Simulation summary

| crystal | space group | theory | bulk modulus divided by modulus of rigidity | longitudinal wave speed cL [km/s] | sound velocity vT (shear mode) [km/s] | average acoustic velocity [km/s] | Debye temperature [K] | κ_min [W/mK] |
|---|---|---|---|---|---|---|---|---|
| Mo1 Nd3 O7 | No. 19 | r2SCAN+U | 1.92 | 5.50 | 3.05 | 3.40 | 417 | 1.1 |